Simulation summary

Within TASK on r²SCAN geometries, ZnO (P63mc) with Y on 6.25% of the Zn sites (2.6×10²¹ cm⁻³) (periodic array of neutral dopants, at the undoped r2SCAN lattice, no spin-orbit coupling) (remark: not checked against measurements) is found to have a zone-folding-corrected Fermi velocity ratio v_F(doped)/v_F(undoped band) of 1.01, a spectral weight of the unfolded band at the Fermi surface of 93 %, a relative Y weight in the band's Fermi-surface states of 3.1 % and a pre-doping band weight on the replaced atom at E_F of 2.7 %.